First-principles data

We ran r²SCAN on ScNb4Mn5 (space group P4/mmm) and found that its Sc 3d orbital occupancy per atom is 2.0, its band center ε_3d − EF of occupied Sc states is -1.32 eV, its Nb 4d orbital occupancy per atom is 4.3, its band center ε_4d − EF of occupied Nb states is -2.73 eV, its Mn 3d orbital occupancy per atom is 5.8 and its band center ε_3d − EF of occupied Mn states is -2.26 eV.
When Y5Sn13 (space group Immm) is calculated with r²SCAN, the Y 4d orbital occupancy per atom is 2.3, the band center ε_4d − EF of occupied Y states is -2.30 eV, the Sn 5s orbital occupancy per atom is 1.4, the band center ε_5s − EF of occupied Sn states is -7.24 eV, the Sn 5p orbital occupancy per atom is 2.6 and the band center ε_5p − EF of occupied Sn states is -2.84 eV.
When C24H32N6O2S4 (space group P-1) is calculated with r2SCAN+rVV10, the N 2p orbital occupancy per atom is 3.1, the VBM-referenced center of mass of the occupied N 2p partial DOS is -5.16 eV, the S 3p orbital occupancy per atom is 4.1 and the VBM-referenced center of mass of the occupied S 3p partial DOS is -2.18 eV.
We ran r2SCAN+rVV10 on Y6InGe2Se3 (space group C2/m) and found that its Y 4d orbital occupancy per atom is 2.0, its band center ε_4d − EF of occupied Y states is -2.66 eV, its In 5s orbital occupancy per atom is 1.2, its band center ε_5s − EF of occupied In states is -5.51 eV, its In 5p orbital occupancy per atom is 2.3 and its band center ε_5p − EF of occupied In states is -1.26 eV.